First-principles data

- LaYAl$_{2}$O$_{6}$ [R32], uniaxial strain ε = +2% along [0001]: DFT (PBE) strain energy per atom 4.187 meV atom⁻¹, σ$_{uniaxial}$ (tensile > 0) 6.239 GPa
- A7 Sb, uniaxial strain ε = +2% along [11$\bar{2}$0]: PET-OMAD-S (machine-learned potential) strain energy per atom 2.342 meV atom⁻¹, σ$_{uniaxial}$ (tensile > 0) 1.243 GPa
- Fe2CoNi [P4/mmm], +1% uniaxial strain along [001], other dimensions held: EAM (force field) (remark: doubtful: it relaxed to a cell whose proportions differ from the given one's by over 8%) strain energy per atom 0.641 meV atom⁻¹, σ$_{uniaxial}$ (tensile > 0) 1.781 GPa
- MgSnO$_{3}$ [R32], uniaxial strain ε = -1.2% along [11$\bar{2}$0]: rigid-ion Morse (force field) strain energy per atom 0.994 meV atom⁻¹, σ$_{uniaxial}$ (tensile > 0) -2.326 GPa